formula, symmetry, system, method, remark, result
KLaTe₂, "R3̄m, No. 166", nitrogen substitutional on tellurium (NTe), HSE06, further charges may be stable, trap level E_t − E_v (+1/+2) 0.08 eV; trap depth E_c − E_t (+1/+2) 2.13 eV; trap level E_t − E_v (-1/+1) 0.37 eV; trap depth E_c − E_t (-1/+1) 1.83 eV
Sr2MgH6, P-3m1, Cr on Mg's site, HSE06, -, trap level E_t − E_v (+1/+4) 0.98 eV; trap depth E_c − E_t (+1/+4) 2.74 eV; trap level E_t − E_v (0/+1) 2.48 eV; trap depth E_c − E_t (0/+1) 1.24 eV; trap level E_t − E_v (-1/0) 3.25 eV; trap depth E_c − E_t (-1/0) 0.47 eV
MgHgTe₂, "I4̄2d, No. 122", interstitial hydrogen (Hᵢ), DD-RSH-CAM, -, trap level E_t − E_v (-1/+1) 1.38 eV; trap depth E_c − E_t (-1/+1) 0.64 eV
sodium metaphosphate, "P1̄, No. 2", interstitial lithium (Liᵢ), HSE06, further charges may be stable, trap level E_t − E_v (0/+1) 6.25 eV; trap depth E_c − E_t (0/+1) 0.95 eV